1. monoclinic HfO2 (space group P21/c), Nb on Hf's site next to S on O's site, charge -1, spin 1, on the O site with 3 Hf at a mean 2.08 Å, about C1 symmetry, nucleus: O with 3 Hf at 2.12 to 2.23 Å and 1 Nb at 2.24 Å, 2.24 Å from the atom with the most spin: r2SCAN on HSE06 geometries (remark: in a test radical the isotropic part was over 25% off the all-electron value) isotropic ¹⁷O hyperfine constant A_iso -1.48 MHz, anisotropic part b of the ¹⁷O hyperfine interaction (A∥ = a_iso + 2b) 1.47 MHz